{"compound": "C4H4As8", "space_group": "P2_1/c", "method": "HSE06+D3(BJ)", "calculated lowest direct bandgap [eV]": 1.144}
{"compound": "Hg2MgSeTe2", "space_group": "P3m1", "method": "WC", "remark": "doubtful: the gap is so narrow that the bands may be crossed or inverted", "calculated lowest direct bandgap [eV]": 0.047}